[r2SCAN meta-GGA] Zr3SbN (Cmcm): ΔHf = -1.22 eV/atom
[r2SCAN + spin-orbit coupling] HfTeSe4 (P2/m): r2SCAN+SOC band gap = 0.84 eV